Calculated properties

r2SCAN, Reuss's bound at 300 K run on ZnTi4N3 (P63/mmc) finished: bulk modulus in the Reuss approximation at T = 300 K from the r2SCAN meta-GGA = 189.8 GPa
r2SCAN, Reuss's bound at 300 K run on triclinic CaAl2Si6O16 (P1, no. 1) finished: bulk modulus in the Reuss approximation at T = 300 K from the r2SCAN meta-GGA = 59.3 GPa
r2SCAN, Reuss's bound at 300 K run on Sc2InAl2 (P4/mbm) finished: bulk modulus in the Reuss approximation at T = 300 K from the r2SCAN meta-GGA = 74.0 GPa
r2SCAN, Reuss's bound at 300 K run on orthorhombic Pd2Zn (Pnma, no. 62) finished: bulk modulus in the Reuss approximation at T = 300 K from the r2SCAN meta-GGA = 154.4 GPa
r2SCAN, Reuss's bound at 300 K run on tetragonal ordered ZnSe0.5S0.5 (P-4m2, no. 115) finished: bulk modulus in the Reuss approximation at T = 300 K from the r2SCAN meta-GGA = 69.3 GPa
r2SCAN, Reuss's bound at 300 K run on rutile GeO2 finished: bulk modulus in the Reuss approximation at T = 300 K from the r2SCAN meta-GGA = 231.9 GPa; vs experiment: bulk modulus 250 GPa (rutile type)
r2SCAN, Reuss's bound at 300 K run on tetragonal Cu8Ge (I4/mmm, no. 139) finished: bulk modulus in the Reuss approximation at T = 300 K from the r2SCAN meta-GGA = 143.7 GPa
r2SCAN, Reuss's bound at 300 K run on A15 Nb3Rh finished: bulk modulus in the Reuss approximation at T = 300 K from the r2SCAN meta-GGA = 208.0 GPa